{"compound": "Ti5NbPt2", "space_group": "P-4m2", "method": "DFT (r2SCAN)", "states at Fermi level with spin-orbit coupling [per eV per atom]": 0.68, "cohesive energy with spin-orbit coupling [eV/atom]": 5.67}
{"compound": "AuC2Nb4Si", "space_group": "P-6m2, No. 187", "method": "DFT (r2SCAN)", "states at Fermi level with spin-orbit coupling [per eV per atom]": 0.46}
{"compound": "AuCuSn2", "space_group": "P-3m1, No. 164", "method": "DFT (r2SCAN)", "states at Fermi level with spin-orbit coupling [per eV per atom]": 0.32}
{"compound": "Nb5PdAu4", "space_group": "P4/mmm", "method": "DFT (r2SCAN)", "states at Fermi level with spin-orbit coupling [per eV per atom]": 0.74}
{"compound": "CoHfIrZr", "space_group": "F-43m, No. 216", "method": "DFT (r2SCAN)", "states at Fermi level with spin-orbit coupling [per eV per atom]": 0.47, "cohesive energy with spin-orbit coupling [eV/atom]": 6.36}
{"compound": "CuPuF5", "space_group": "C2/c", "method": "DFT (r2SCAN)", "states at Fermi level with spin-orbit coupling [per eV per atom]": 0.87}
{"compound": "NbTa3Te8", "space_group": "R-3m, No. 166", "method": "r2SCAN+rVV10", "states at Fermi level with spin-orbit coupling [per eV per atom]": 0.62}
{"compound": "La2YPd4Sn3", "space_group": "P-4m2", "method": "DFT (r2SCAN)", "states at Fermi level with spin-orbit coupling [per eV per atom]": 0.73}
{"compound": "InRbSn", "space_group": "P4/nmm, No. 129", "method": "DFT (r2SCAN)", "states at Fermi level with spin-orbit coupling [per eV per atom]": 0.22}
{"compound": "Bi5La3Mn", "space_group": "P6_3/mcm, No. 193", "method": "r2SCAN+rVV10", "states at Fermi level with spin-orbit coupling [per eV per atom]": 0.43}
{"compound": "Ba5GaO11Pt2", "space_group": "Pnma, No. 62", "method": "DFT (r2SCAN)", "states at Fermi level with spin-orbit coupling [per eV per atom]": 0.36}
{"compound": "Al4Ca2SnZn3", "space_group": "P-4m2, No. 115", "method": "DFT (r2SCAN)", "states at Fermi level with spin-orbit coupling [per eV per atom]": 0.20}
{"compound": "Pt4Sb4Sr3", "space_group": "Immm, No. 71", "method": "r2SCAN+rVV10", "states at Fermi level with spin-orbit coupling [per eV per atom]": 0.46}
{"compound": "Au5IrMg6", "space_group": "Cmmm, No. 65", "method": "DFT (r2SCAN)", "states at Fermi level with spin-orbit coupling [per eV per atom]": 0.32}
{"compound": "BiIn14Mg", "space_group": "Amm2, No. 38", "method": "DFT (r2SCAN)", "states at Fermi level with spin-orbit coupling [per eV per atom]": 0.41}
{"compound": "Pa2CoC2", "space_group": "I4/mmm", "method": "DFT (r2SCAN)", "states at Fermi level with spin-orbit coupling [per eV per atom]": 0.52}
{"compound": "Ca2In3Ir2Mg", "space_group": "Cm, No. 8", "method": "DFT (r2SCAN)", "states at Fermi level with spin-orbit coupling [per eV per atom]": 0.49}
{"compound": "Hf4N2SZn", "space_group": "P-6m2, No. 187", "method": "DFT (r2SCAN)", "states at Fermi level with spin-orbit coupling [per eV per atom]": 0.28, "cohesive energy with spin-orbit coupling [eV/atom]": 6.11}
{"compound": "AsLa4Se2Te", "space_group": "P2/m, No. 10", "method": "r2SCAN+rVV10", "states at Fermi level with spin-orbit coupling [per eV per atom]": 0.46}
{"compound": "MgIrAgIn", "space_group": "F-43m", "method": "DFT (r2SCAN)", "states at Fermi level with spin-orbit coupling [per eV per atom]": 0.40}
{"compound": "Cu2O5Pt", "space_group": "C2/c, No. 15", "method": "r2SCAN+U", "states at Fermi level with spin-orbit coupling [per eV per atom]": 0.14}
{"compound": "VPt12Sn3", "space_group": "P4/mmm", "method": "DFT (r2SCAN)", "states at Fermi level with spin-orbit coupling [per eV per atom]": 0.43}
{"compound": "Ba2Bi3O2Sr4", "space_group": "I4/mmm, No. 139", "method": "r2SCAN+rVV10", "states at Fermi level with spin-orbit coupling [per eV per atom]": 0.34}
{"compound": "Sr5Au3", "space_group": "I4/mcm", "method": "DFT (r2SCAN)", "states at Fermi level with spin-orbit coupling [per eV per atom]": 0.61}